Computed values

formula & space group & case & theory & remark & result \\
\hline
1T-SiTe2 & P-3m1 & - & HSE06+D3(BJ) & doubtful & electronic DOS in a window of about ±0.4 eV centered on the Fermi energy 0.294 states/eV per atom \\
LaPdGe2 & - & (001) film, about 9 Å thick, with Y for the outermost La & DFT (PBEsol) & - & electronic DOS in a window of about ±0.2 eV centered on the Fermi energy 0.529 states/eV per atom \\
Bi6AuPd & R-3 & - & WC & - & electronic DOS in a window of about ±0.4 eV centered on the Fermi energy 0.495 states/eV per atom \\
Cs2IBr3F2 & I4mm & - & r2SCAN+rVV10 & - & calculated electronic band gap 1.98 eV \\
CoTeI & Pmmn & 2D form, 1 ML & rVV10 & - & E_vac − EF 5.28 eV \\
CoPtNi2Al2 & P4mm & Zn substituting for Co, 1 in 4 & r2SCAN+rVV10 & doubtful: it includes the strain energy of another functional's geometry & substitution energy -0.03 eV \\
Mo4WS10 & Cm & - & PET-OMat-S+D3(BJ) (machine-learned potential) & - & minimum optical phonon frequency ω_min at the Γ point (imaginary modes negative) 70.02 cm⁻¹ \\
Al5RhCa & P4/mmm & Ca-site La, on 1 of 4 sublattice sites & r2SCAN meta-GGA & - & electronic DOS in a window of about ±0.4 eV centered on the Fermi energy 0.300 states/eV per atom \\